Calculated properties

Task: estimate the r2SCAN+rVV10 result for Fm-3m Cu(110) on F-43m ScNiSb(110).
Answer: minimum interfacial distance 2.49 Å and potential step due to the interface dipole 0.578 eV

Task: estimate the r2SCAN+rVV10 result for iridium oxide (110)/magnesium iodide (0001).
Answer: minimum interfacial distance 2.79 Å and potential step due to the interface dipole 1.05 eV

Q: What does r2SCAN+rVV10 give for platinum(100)/thallium chloride (110), lattice match 3?
A: The minimum interfacial distance is 2.41 Å and the potential step due to the interface dipole is 1.39 eV.

Q: What does r2SCAN+rVV10 give for lithium fluoride (100)/cobalt aluminate (100)?
A: The minimum interfacial distance is 1.76 Å and the potential step due to the interface dipole is -0.882 eV.